Simulation summary

## clean (0001) surface of hexagonal La2O3, N atom (bonded to 2 C, and to La of the surface) of intact adsorbed pyridine, at a coverage of 0.83/nm²
r2SCAN ΔSCF on r2SCAN+rVV10 geometries results
remark: not checked against measurements
initial-state part of the N 1s shift (relative to N bonded to 2 C in gaseous pyridine): 1.11 eV